crystal & system & method & remark & result \\
\hline
Y-doped m-ZrO$_{2}$ (P21/c), 6.25 cat% Y, with 1.56% compensating O vacancies & clamped to the polar phase's (001) plane at -2% biaxial strain, in its own lowest orientation, one quasi-random Zr30Y2O63 cell & r2SCAN+rVV10 & - & mean Born effective charge of Y 3.94 e; mean Born effective charge of Zr 5.27 e; mean Born effective charge of O -2.64 e \\
P42/nmc tetragonal ZrO$_{2}$, Y on 12.5% of cation sites, compensating O vacancies on 3.12% of O sites & clamped to the polar phase's (111) plane at -2% biaxial strain, in its own lowest orientation, one quasi-random Zr28Y4O62 cell & r2SCAN+rVV10 & - & mean Born effective charge of Y 3.98 e; mean Born effective charge of Zr 5.39 e; mean Born effective charge of O -2.69 e \\
tetragonal Hf$_{0.5}$Zr$_{0.5}$O$_{2}$ (P42/nmc) whose cation sites are 3.12% Y and 3.12% Ga and whose O sites are 1.56% vacant for charge compensation & stress-free, one quasi-random Hf15Zr15YGaO63 cell & r2SCAN+rVV10 & the tetragonal cell is distorted, and is tetragonal only on average & mean Born effective charge of Y 3.97 e; mean Born effective charge of Hf 5.24 e; mean Born effective charge of Zr 5.34 e; mean Born effective charge of Ga 3.28 e; mean Born effective charge of O -2.63 e \\
P21/c monoclinic phase of Hf$_{0.5}$Zr$_{0.5}$O$_{2}$ with Y dopants on 6.25% of cation sites and Ta co-dopants on 6.25% & clamped to the polar phase's (001) plane at +2% biaxial strain, in its own lowest orientation, one quasi-random Hf14Zr14Y2Ta2O64 cell & r2SCAN+rVV10 & - & mean Born effective charge of Y 3.97 e; mean Born effective charge of Hf 5.19 e; mean Born effective charge of Zr 5.26 e; mean Born effective charge of Ta 6.26 e; mean Born effective charge of O -2.61 e \\